Compound & Space group & Method & DOS within ~0.2 eV of EF [states/eV per atom] \\
\hline
As1 Ba1 Y1 & I4/mmm & LAK & 1.141 \\